Formula, Space group, Case, Method, Vacuum work function [eV]
cubic PoY(001) surface, "Fm-3m, no. 225", 15.6 Å thin film, HISS, 3.3